DFT results

compound, symmetry, method, electronic specific heat coefficient γ [mJ/(mol K²)]
TaTi2HfN4, I4/mmm, PBEsol with the coupling to phonons, 16.89
MgLiNa2B6C6, P312, PBEsol with the coupling to phonons, 12.36
ScNb4C4H, I4/m, PBEsol with the coupling to phonons, 15.95
Al2GaZn2, I4/mmm, PBEsol with the coupling to phonons, 6.21